DFT results

formula, space group, case, method, defect formation energy [eV]
MnU₄N₈, "P-1, No. 2", "neutral missing N atom, N-rich growth conditions", DFT-r2SCAN, 0.7